Computed values

When a C atom (bonded to H, 2 C and Ir; C-C 1.45 to 1.53 Å, C-Ir 2.17 Å) of intact adsorbed (1,3-cyclohexadiene)(methylcyclopentadienyl)iridium on 0.25 ML O(fcc)/Ir(111)-(2×2) (θ = 0.98 nm⁻²) is calculated with r²SCAN on r²SCAN+rVV10 geometries (remark: partly dissociated, with a bond stretched by over 18%; a bond of the surface opens), the Bader charge of C (ground state) is -0.10 e, the Bader charge of C (with the core hole, counting its charge) is -1.07 e and the adsorbate's gain of Bader electrons with the core hole (which overstates the charge transfer) is 0.87.
When a C atom (bonded to H, 2 C and Ru; one of 5 alike) of intact adsorbed RuCp2 on bare (010) surface of NiSi (space group Pnma, b < a and b < c) (θ = 0.89 nm⁻²) is calculated with r²SCAN on r²SCAN+rVV10 geometries (remark: the thin slab distorts; the surface is metastable, as it has a lower form; partly dissociated, with a bond stretched by over 18%), the Bader charge of C (ground state) is -0.07 e, the Bader charge of C (with the core hole, counting its charge) is -1.23 e, the adsorbate's gain of Bader electrons with the core hole (which overstates the charge transfer) is 0.77 and the range of the initial-state C 1s shifts over the like atoms (highest less lowest) is 0.18 eV.
When a C atom (in C6H17HfN2S; bonded to 3 H and C; one of 2 alike) of the adsorbed product of the step O-Hf(NEtMe)3* + H2S → O-Hf(NEtMe)2(SH)* + HNEtMe (earlier: Hf(NEtMe)4 binds at O-H and loses NEtMe as HNEtMe) on α-cristobalite SiO2(101) with 4.9 single silanols per nm² (coverage 0.61 per nm²) is calculated with r²SCAN on r²SCAN+rVV10 geometries (remark: the product may have lower forms), the Bader charge of C (ground state) is -0.03 e, the Bader charge of C (with the core hole, counting its charge) is -1.09 e, the adsorbate's gain of Bader electrons with the core hole (which overstates the charge transfer) is 0.05 and the range of the initial-state C 1s shifts over the like atoms (highest less lowest) is 0.16 eV.
We ran r²SCAN on r²SCAN+rVV10 geometries on a C atom (bonded to H, 2 C and Hf; C-C 1.46 Å, C-Hf 2.42 Å) of intact adsorbed HfCp2Cl2 on hydroxylated (-111) surface of monoclinic ZrO2 with 4.5 bridging OH groups per nm² (θ = 0.75 nm⁻²) (remark: partly dissociated, with a bond stretched by over 18%; at best metastable, as a reacted form is lower; a bond of the surface opens) and found that its Bader charge of C (ground state) is -0.36 e, its Bader charge of C (with the core hole, counting its charge) is -1.29 e and its adsorbate's gain of Bader electrons with the core hole (which overstates the charge transfer) is 0.14.
When C substituting for B at the (111) coherent twin boundary in BP (space group F-43m, no. 216) (rotation-type twin, total supercell charge +1) is calculated with r²SCAN (VASP), the Bader charge of C (on the site nearest the fault plane) is -1.3 e, the shortest C-P distance (on the site nearest the fault plane) is 1.927 Å, the displacement of C off its site (on the site nearest the fault plane) is 0.00 Å, the Bader charge of C (far from the fault) is -1.4 e, the shortest C-P distance (far from the fault) is 1.928 Å and the displacement of C off its site (far from the fault) is 0.00 Å.
We ran r²SCAN on r²SCAN+rVV10 geometries on a C atom (in C4H10O2Sb; bonded to 2 H, O and C; one of 2 alike) of the adsorbed product of the step N-H* + Sb(OEt)3 → N-Sb(OEt)2* + EtOH on β-Si3N4(0001) with 6.0 NH2 and 6.0 NH per nm² (coverage 0.67 per nm²) (remark: the product may have lower forms) and found that its Bader charge of C (ground state) is 0.52 e and its range of the initial-state C 1s shifts over the like atoms (highest less lowest) is 0.30 eV.
When a C atom (bonded to 3 H and N; C-N 1.46 Å; one of 5 alike) of intact adsorbed SiH(NMe2)3 on bare C54-TiSi2(001) (coverage 0.64 per nm²) is calculated with r²SCAN on r²SCAN+rVV10 geometries (remark: the thin slab distorts; the surface is metastable, as it has a lower form), the Bader charge of C (ground state) is 0.39 e and the range of the initial-state C 1s shifts over the like atoms (highest less lowest) is 0.28 eV.
When a C atom (bonded to 3 H and Si; one of 3 alike) of intact adsorbed SiMe3Cl on bare Si0.5Ge0.5(100) slab with surface dimers buckled in a p(2 × 2) pattern (θ = 0.82 nm⁻²) is calculated with r²SCAN on r²SCAN+rVV10 geometries (remark: one random arrangement of the alloy; at best metastable, as a reacted form is lower), the Bader charge of C (ground state) is -0.80 e, the Bader charge of C (with the core hole, counting its charge) is -1.44 e, the adsorbate's gain of Bader electrons with the core hole (which overstates the charge transfer) is 0.13 and the range of the initial-state C 1s shifts over the like atoms (highest less lowest) is 0.22 eV.
We ran DFT (r2SCAN) on the W–C complex (W_Hf–C_O) in ordered Hf0.5Zr0.5O2 (space group Pc, no. 7) (polar orthorhombic phase, Hf and Zr in alternate (001) planes, charge -2, on the O site with 2 Hf at 2.13 to 2.25 Å and 2 Zr at 2.13 to 2.26 Å, atom: C with 1 W at 1.87 Å, 2 Zr at 2.19 to 2.26 Å and 1 Hf at 2.25 Å, part of the defect) and found that its Bader charge of C (ground state) is -1.59 e.
When Ga on Si's site next to N on C's site in 4H-SiC (space group P63mc) (4H polytype, charge 0, on the Si site with 4 C at 1.89 to 1.90 Å and the C site with 4 Si at 1.88 to 1.90 Å, atom: C with 3 Si at 1.85 to 1.86 Å and 1 Ga at 1.97 Å, 2.0 Å from the defect) is calculated with DFT (r2SCAN), the Bader charge of C (ground state) is -2.54 e and the change in the Bader charge of C (from the perfect crystal) is 0.23 e.
We ran DFT (r2SCAN) on the Cl–C complex (Cl_S–C_S) in molybdenite (MoS2) (space group P6_3/mmc, no. 194) (2H polytype, at the measured lattice, charge +1, atom: C with 3 Mo at 2.01 Å, part of the defect) and found that its Bader charge of C (ground state) is -0.90 e.
We ran r²SCAN on r²SCAN+rVV10 geometries on a C atom (in C12H33HfN4; bonded to 2 H, N and C; C-N 1.49 Å, C-C 1.52 Å; one of 2 alike) of reacted Hf(NEtMe)4 (turned into C12H33HfN4 (with H from the slab, on O)) on hydroxylated bixbyite In2O3(111), with 3.4 bridging OH per nm² (coverage 0.56 per nm²) (remark: other products may be lower) and found that its Bader charge of C (ground state) is 0.30 e, its Bader charge of C (with the core hole, counting its charge) is -0.78 e, its adsorbate's gain of Bader electrons with the core hole (which overstates the charge transfer) is 0.12 and its range of the initial-state C 1s shifts over the like atoms (highest less lowest) is 0.10 eV.
When a C atom (in C4F5; bonded to 2 F and C, and to Ga of the surface) of reacted hexafluorobutadiene (split into F (on Ga) and C4F5 (on Ga and O)) on clean β-Ga2O3(010) surface (θ = 0.73 nm⁻²) is calculated with r²SCAN on r²SCAN+rVV10 geometries (remark: the surface is metastable, as it has a lower form; other products may be lower), the Bader charge of C (ground state) is 0.90 e, the Bader charge of C (with the core hole, counting its charge) is 0.23 e and the adsorbate's gain of Bader electrons with the core hole (which overstates the charge transfer) is 0.51.
We ran r²SCAN on r²SCAN+rVV10 geometries on a C atom (in a molecule with no bond to the surface; bonded to H, 2 C and Hf; one of 8 alike) of intact adsorbed Hf(MeCp)2Me(OMe) on (0001)-oriented α-Al2O3 with its surface hydroxylated to 15.3 bridging OH per nm² (θ = 0.73 nm⁻²) and found that its Bader charge of C (ground state) is -0.15 e, its Bader charge of C (with the core hole, counting its charge) is -1.25 e, its adsorbate's gain of Bader electrons with the core hole (which overstates the charge transfer) is 0.06 and its range of the initial-state C 1s shifts over the like atoms (highest less lowest) is 0.32 eV.
When a C atom (bonded to 3 H and C; one of 2 alike) of intact adsorbed iPrOH on clean h-La2O3(0001) surface (θ = 0.83 nm⁻²) is calculated with r²SCAN on r²SCAN+rVV10 geometries, the Bader charge of C (ground state) is 0.04 e and the range of the initial-state C 1s shifts over the like atoms (highest less lowest) is 0.15 eV.
We ran r²SCAN on r²SCAN+rVV10 geometries on a C atom (in C13H17HfO; bonded to 3 C and Hf; one of 2 alike) of reacted Hf(MeCp)2Me(OMe) (split into C13H17HfO (on O) and CH3 (on Cu)) on clean Cu2O(111) (θ = 0.81 nm⁻²) (remark: another termination may be more stable; the surface is metastable, as it has a lower form; includes a rearrangement of the slab; other products may be lower) and found that its Bader charge of C (ground state) is -0.14 e.